{"formula": "TcV2Si", "sg": "F-43m", "xc": "r2SCAN", "formation enthalpy [eV per atom]": -0.5}
{"formula": "CsK2Bi", "sg": "Fm-3m", "xc": "r2SCAN", "formation enthalpy [eV per atom]": -0.5}
{"formula": "GaNa9S6", "sg": "I-4", "xc": "r2SCAN", "formation enthalpy [eV per atom]": -1.2}
{"formula": "NiScC2", "sg": "Amm2", "xc": "r2SCAN", "formation enthalpy [eV per atom]": -0.4}
{"formula": "AlSrNaH6", "sg": "F-43m", "xc": "r²SCANh", "formation enthalpy [eV per atom]": -0.4}
{"formula": "B3P", "sg": "R-3m", "xc": "r2SCAN", "formation enthalpy [eV per atom]": -0.1}
{"formula": "PdCrS2", "sg": "R-3m", "xc": "r2SCAN", "formation enthalpy [eV per atom]": -0.6}
{"formula": "Sr3YbLu8O16", "sg": "Pm", "xc": "HSE06", "formation enthalpy [eV per atom]": -3.4}